{"compound": "TaN (tantalum mononitride)", "space_group": "P-6m2", "system": "Sc impurity, Δμ_i ≤ 0 and vacancy E_f ≥ 0 as the only bounds on the rich limits, no limits from other compounds", "method": "RPBE on r2SCAN geometries", "remark": "the same calculation in r2SCAN missed its lab check", "Q (V_Ta mechanism, equilibrium, Ta-rich, from the most stable site) [eV]": 6.17, "N-rich equilibrium activation enthalpy of diffusion via V_Ta, with its most stable site as the zero of energy [eV]": 4.28}